cubic BAs (space group F-43m)
functional: DFT-PBE
length of lattice vector a: 4.816 Å
theoretical density: 5.096 g/cm^3
mean nearest-neighbor separation: 2.086 Å
shortest interatomic distance: 2.086 Å
expt.: a = 4.777 Å (cubic, 298 K), density 5.22 g/cm³

rucklidgeite (PbBi2Te4)
functional: DFT-HSE06
calculated min. direct gap: 0.820 eV

tetragonal Mg2SiGeP4 (space group #82)
functional: GLLB-SC
hole effective mass m_h* harmonically averaged over directions: 0.403 m₀

triclinic SiSn (space group #1), Si-site Al (site 4 of 4), 1 in 16
functional: DFT (LDA)
substitutional energy: -0.09 eV

triclinic GaAlBi2 (space group #1), Bi-site As (site 6 of 6), 1 in 12
functional: PBE+D3(BJ)
remark: doubtful: it includes the strain energy of another functional's geometry
substitutional energy: -0.77 eV

BaSnPCl (space group R3m)
functional: rev-vdW-DF2
calculated min. direct gap: 1.157 eV

tetragonal IrMn(110) surface (space group #123), 3.7 Å film
functional: DFT (LDA)
surface energy per unit area: 3.67 J m⁻²

Mg5Ag2Zn5 (space group Pm)
functional: DFT-PBE
electronic density of states near the Fermi level (within about 0.4 eV): 0.316 states/eV per atom